DD-PBE0 on HSE06 geometries predicts that Va_O–F_O in ferroelectric orthorhombic HfO2 (charge 0, spin 1/2, on the O site with 3 Hf at a mean 2.10 Å and the O site with 4 Hf at a mean 2.18 Å, about C1 symmetry, nucleus: Hf with 6 O at 2.03 to 2.23 Å, 3.35 Å from the atom with the most spin) (remark: the electron may be partly the host's own) has a spin density integrated over the atom's Voronoi cell of 0.129 electrons.